Task: estimate the r²SCAN+rVV10 result for Rb3Ce2CdS6 (space group C2/m).
Answer: Rb 4p PDOS per atom integrated over occupied states 6.0, occupied Rb 4p band centre relative to E_F -11.18 eV, Ce 5d PDOS per atom integrated over occupied states 2.0, Ce 4f PDOS per atom integrated over occupied states 1.1, occupied Ce 4f band centre relative to E_F -0.88 eV and Cd 4d PDOS per atom integrated over occupied states 10

Task: estimate the DFT (r2SCAN) result for VCrNiIr (space group Pmmm).
Answer: Ir 5d PDOS per atom integrated over occupied states 8.0 and occupied Ir 5d band centre relative to E_F -3.59 eV

Q: What does DFT (r2SCAN) give for La2C2O (space group C2/c, monoclinic)?
A: The La 5d PDOS per atom integrated over occupied states is 1.6, the occupied La 5d band centre relative to E_F is -3.11 eV, the La 4f PDOS per atom integrated over occupied states is 0.2, the occupied La 4f band centre relative to E_F is -2.81 eV, the C 2p PDOS per atom integrated over occupied states is 2.8 and the occupied C 2p band centre relative to E_F is -3.90 eV.

Task: estimate the DFT (r2SCAN) result for Y2CoZn (space group P21/m, monoclinic).
Answer: Y 4d PDOS per atom integrated over occupied states 2.2, occupied Y 4d band centre relative to E_F -1.64 eV, Co 3d PDOS per atom integrated over occupied states 7.9, occupied Co 3d band centre relative to E_F -1.78 eV, Zn 3d PDOS per atom integrated over occupied states 9.9 and occupied Zn 3d band centre relative to E_F -7.40 eV